Computed values

Task: estimate the VASP (mBJ) result for −1.2%-strained GaSb.
Answer: radiative coefficient B 1.47 10⁻¹⁰ cm³/s, log10 of the direct electron Auger coefficient Cn -31.29 cm⁶/s and height of the lowest X or L valley 0.0794 eV